Simulation summary

Calculations on a neutral Cu interstitial in MgMoO4 (Cmcm) (36-atom cell) with hybrid DFT (HSE06) yield a largest displacement magnitude among host-lattice atoms of 0.163 Å.
With DFT (r2SCAN), we obtain for a neutral hydrogen interstitial defect in Al5Ga3P2As6 (R3m, rhombohedral) (48-atom cell) a largest displacement magnitude among host-lattice atoms of 0.222 Å.
Calculations on a neutral Pt interstitial in PtGaAl4 (Fddd) (24-atom cell) with DFT (r2SCAN) yield a largest displacement magnitude among host-lattice atoms of 0.207 Å.
With DFT (r2SCAN), we obtain for a neutral nitrogen interstitial defect in Ga2ZrMg (P4/mmm, tetragonal) (32-atom cell) a largest displacement magnitude among host-lattice atoms of 0.103 Å.
With DFT (r2SCAN), we obtain for a neutral vacant palladium site in Zn2Au2Pd (R-3m, rhombohedral) (35-atom cell) a largest displacement magnitude among host-lattice atoms of 0.090 Å.
With DFT (r2SCAN), we obtain for the neutral barium self-interstitial in barium hexaboride (Pm-3m, cubic) (56-atom cell) a largest displacement magnitude among host-lattice atoms of 0.597 Å.
With DFT-PBEsol, we obtain for a neutral boron interstitial defect in Au2MnNb (P4/mmm, tetragonal) (32-atom cell) a largest displacement magnitude among host-lattice atoms of 0.214 Å.
With DFT (r2SCAN), we obtain for a neutral hydrogen interstitial defect in FeAcSrO4 (I4mm, tetragonal) (35-atom cell) a largest displacement magnitude among host-lattice atoms of 0.251 Å.
With DFT (r2SCAN), we obtain for the neutral manganese self-interstitial in MnFrO6At (P312, trigonal) (27-atom cell) (remark: not the ground state) a largest displacement magnitude among host-lattice atoms of 0.467 Å.
Calculations on a neutral lithium interstitial defect in MnTlSbI6 (P312, trigonal) (27-atom cell) with DFT (r2SCAN) yield a largest displacement magnitude among host-lattice atoms of 0.245 Å.
Calculations on a neutral oxygen interstitial defect in HfGe (Fm-3m, cubic) (32-atom cell) with DFT (r2SCAN) yield a largest displacement magnitude among host-lattice atoms of 0.491 Å.
With DFT (r2SCAN), we obtain for the neutral silicon self-interstitial in Hf4SiN3 (P63/mmc, hexagonal) (48-atom cell) a largest displacement magnitude among host-lattice atoms of 1.358 Å.
With DFT-PBEsol, we obtain for a neutral nitrogen interstitial defect in Ba3Ge2Te6 (I4/mmm, tetragonal) (33-atom cell) a largest displacement magnitude among host-lattice atoms of 1.032 Å.
Calculations on a neutral carbon interstitial defect in IrTiGe (P-6m2, hexagonal) (36-atom cell) with DFT (r2SCAN) yield a largest displacement magnitude among host-lattice atoms of 0.201 Å.
With DFT (r2SCAN), we obtain for a neutral vacant gallium site (site 1 of 4) in Ga9NAs8 (P31m, trigonal) (36-atom cell) a largest displacement magnitude among host-lattice atoms of 0.381 Å.
With DFT (r2SCAN), we obtain for a neutral N interstitial in ZnGaBi (F-43m) (24-atom cell) a largest displacement magnitude among host-lattice atoms of 0.941 Å.
Calculations on the neutral nitrogen self-interstitial in InZr4GeN2 (P-6m2, hexagonal) (32-atom cell) with DFT (r2SCAN) yield a largest displacement magnitude among host-lattice atoms of 0.231 Å.
Calculations on a neutral helium interstitial defect in InCu2O4 (I41/a, tetragonal) (28-atom cell) with DFT (r2SCAN) yield a largest displacement magnitude among host-lattice atoms of 0.294 Å.
With DFT (r2SCAN), we obtain for a neutral copper interstitial defect in Zn5Cd3S5Se3 (Cm, monoclinic) (32-atom cell) a largest displacement magnitude among host-lattice atoms of 0.299 Å.
Calculations on a neutral carbon interstitial defect in InZnCoZr (F-43m, cubic) (32-atom cell) with DFT (r2SCAN) yield a largest displacement magnitude among host-lattice atoms of 0.332 Å.
Calculations on a neutral O interstitial in CsCl2 (P-1) (30-atom cell) with DFT-PBEsol yield a largest displacement magnitude among host-lattice atoms of 0.689 Å.
Calculations on the neutral yttrium self-interstitial in Chevrel-phase Mo6YS8 (30-atom cell) with DFT (r2SCAN) yield a largest displacement magnitude among host-lattice atoms of 0.487 Å.
With DFT (r2SCAN), we obtain for the neutral nickel self-interstitial in Al5NiPt3 (P3m1, trigonal) (36-atom cell) a largest displacement magnitude among host-lattice atoms of 0.088 Å.
With r2SCAN+rVV10, we obtain for the neutral tellurium self-interstitial in MoTiSTe3 (P3m1, trigonal) (54-atom cell) a largest displacement magnitude among host-lattice atoms of 1.271 Å.
Calculations on a neutral hydrogen interstitial defect in ordered Hf0.75Zr0.25C (P4/mmm, tetragonal) (32-atom cell) with DFT (r2SCAN) yield a largest displacement magnitude among host-lattice atoms of 0.088 Å.
Calculations on the neutral copper self-interstitial in CuPt7Ca2P3 (I-4m2, tetragonal) (26-atom cell) with DFT (r2SCAN) yield a largest displacement magnitude among host-lattice atoms of 0.167 Å.
Calculations on a neutral oxygen interstitial defect in La2CaSbN (P4/mmm, tetragonal) (30-atom cell) with DFT (r2SCAN) yield a largest displacement magnitude among host-lattice atoms of 0.385 Å.
Calculations on the neutral selenium self-interstitial in Cd3PbSe2Te2 (Pm, monoclinic) (32-atom cell) with hybrid DFT (HSE06) yield a largest displacement magnitude among host-lattice atoms of 0.999 Å.
With DFT (r2SCAN), we obtain for the neutral germanium self-interstitial in Ba3Ge2Si2 (Immm, orthorhombic) (35-atom cell) a largest displacement magnitude among host-lattice atoms of 0.989 Å.
Calculations on a neutral argon interstitial defect in Al4FeSc2Si2 (I4/mmm, tetragonal) (36-atom cell) with DFT (r2SCAN) yield a largest displacement magnitude among host-lattice atoms of 0.231 Å.
With DFT (r2SCAN), we obtain for a neutral nitrogen interstitial defect in Ni3CaSi2 (P6/mmm, hexagonal) (36-atom cell) a largest displacement magnitude among host-lattice atoms of 0.229 Å.
With DFT (r2SCAN), we obtain for a neutral xenon interstitial defect in cesium strontium bromide (R-3, rhombohedral) (30-atom cell) a largest displacement magnitude among host-lattice atoms of 0.403 Å.